DFT results

Q: What does DFT (r2SCAN) give for monoclinic ordered Mg0.4Cd0.6S0.2Te0.8(010) in Cm (9.0 Å film)?
A: The surface energy σ is 0.3 J m⁻².

Q: What does DFT (r2SCAN) give for monoclinic ordered CdS0.2Te0.8 in Cm?
A: The unit cell dimension a is 7.864 angstrom, the unit-cell parameter b is 4.549 angstrom, the length of lattice vector c is 18.73 angstrom, the ρ_calc is 5.529 g/cm3, the average nearest-neighbor distance is 2.748 angstrom and the average bond length from Te to its 4 closest atoms is 2.818 angstrom.

Task: estimate the DFT-PBEsol result for a neutral phosphorus-on-gallium antisite (site 2 of 3) in rhombohedral ordered In0.25Ga0.75P0.75As0.25 in R3m (32-atom cell, from the pure elements) (remark: doubtful).
Answer: defect formation enthalpy ΔHf 2.2 eV

Task: estimate the DFT-PBEsol result for a neutral vanadium-on-rhodium antisite (site 3 of 3) in orthorhombic V3Rh5 in Amm2 (32-atom cell).
Answer: near-Fermi-level density of states (DOS, window half-width ≈ 0.4 eV) 1.072 states/eV per atom

Q: What does DFT-PBEsol give for orthorhombic LaCoO3(001) in Pnma (8.1 Å film) (remark: doubtful)?
A: The electron work function is 5.0 eV.

Q: What does PET-OMat-S (machine-learned potential) give for Ir2AgPt3Ni2Al8 in Amm2 (remark: doubtful: it relaxed to a cell whose proportions differ from the given one's by over 8%)?
A: The volume per atom is 14 Å^3/atom.

Task: estimate the optB88-vdW result for Hg2Mo2NiIr3 in I4mm (remark: doubtful: it includes the strain energy of another functional's geometry).
Answer: HgMoIr2–HgMoNi2 mixing energy (P4/mmm endmembers as reference) -2.644 meV/atom

Task: estimate the DFT-PBEsol result for a molybdenum-for-iron substitution (6-fold site) in trigonal La2Fe3 in P-3m1 (1 in 18).
Answer: energy of substitution 0.6 eV

Task: estimate the hybrid DFT (HSE06) result for orthorhombic Cs2AgNbS4(010) in Fddd (17.6 Å film).
Answer: calculated smallest direct gap 2.699 eV

Q: What does rVV10 give for monoclinic La2HFCl4 in C2/m?
A: The enthalpy of formation is -2.6 eV atom⁻¹.

Q: What does DFT-PBEsol give for tetragonal ordered Hf2Ge0.5Si0.5(101) in P4/mcc (4.1 Å film)?
A: The calculated band gap is 0.0 eV.

Task: estimate the MACE-MPA-0 (machine-learned potential) result for GdZnSn2 in P4/nmm (remark: without LO-TO splitting).
Answer: highest Γ-point phonon frequency 157 cm-1

Task: estimate the hybrid DFT (HSE06) result for a neutral selenium vacancy (site 2 of 2) in orthorhombic ordered ZnSe0.5Te0.5 in Pmm2 (24-atom cell, from the pure elements) (remark: doubtful: it includes the strain energy of another functional's geometry).
Answer: defect formation enthalpy ΔHf 3.7 eV

Q: What does DFT-PBEsol give for monoclinic In2ZrF6 in C2/m (remark: doubtful: it relaxed to a cell whose proportions differ from the given one's by over 8%)?
A: The enthalpy of formation is -2.8 eV atom⁻¹.

Q: What does HISS give for orthorhombic TiCo(100) in Pnma (5.2 Å film) (remark: doubtful: it includes the strain energy of another functional's geometry)?
A: The surface energy σ is 2.6 J m⁻².

Task: estimate the DFT (r2SCAN) result for neutral interstitial yttrium in tetragonal ordered YTa0.5Nb0.5Si in P-4m2 (24-atom cell).
Answer: largest displacement magnitude among host-lattice atoms 0.341 angstrom

Task: estimate the DFT-PBEsol result for rhombohedral ordered Sn0.5Ge0.5Se0.5Te0.5(010) in R3m (6.3 Å film).
Answer: average nearest-neighbor distance 2.638 angstrom, geometric slab thickness excluding atomic radii 4.202 angstrom and shortest interatomic distance 2.554 angstrom

Q: What does mBEEF give for cubic Ti6Al2C in Fm-3m?
A: The enthalpy of formation is -0.4 eV atom⁻¹.

Task: estimate the DFT-PBEsol result for a neutral Se vacancy (next to 1 Pb and 5 Sn) in PbSn4Se5 in C2/m (30-atom cell, from the pure elements).
Answer: defect formation enthalpy ΔHf 2.1 eV

Q: What does r²SCAN+rVV10 give for a neutral magnesium vacancy (next to 12 Co and 4 Mg) in trigonal Mg3HfCo8 in P3m1 (36-atom cell, from the pure elements) (remark: doubtful: it includes the strain energy of another functional's geometry)?
A: The defect formation enthalpy ΔHf is 2.3 eV.

Q: What does TPSS give for GeS2 in P42/nmc?
A: The absorption edge at α = 10 μm⁻¹ is 3.594 eV, the R at 589 nm is 22.77 %, the n(589 nm) is 2.823 and the n(193 nm) is 2.078.
Experiment gives GeS2 (amorphous) a refractive index of 2.2 (at 589 nm).

Task: estimate the SG4 result for gamma-TeO2(100) in P212121 (6.4 Å film).
Answer: VBM depth below vacuum 6.3 eV

Task: estimate the Stillinger-Weber (force field) result for monoclinic ordered Hg0.5Zn0.5S0.75Se0.25 in Cm.
Answer: arithmetic mean of the Voigt and Reuss shear moduli 26.16 GPa, Young's modulus E in the Hill approximation 69.99 GPa, isotropic Poisson ratio (VRH) 0.337, vL (polycrystal) 4.106 km s⁻¹, transverse wave speed cT in a polycrystalline solid 2.034 km s⁻¹ and Debye characteristic temperature from elastic data 238.3 K

Task: estimate the hybrid DFT (HSE06) result for a neutral antimony vacancy in hexagonal LiBaSb in P63/mmc (24-atom cell).
Answer: calculated widest band gap in the vicinity of the Fermi level 0.626 eV and calculated highest occupied to lowest unoccupied eigenvalue gap 0.000 eV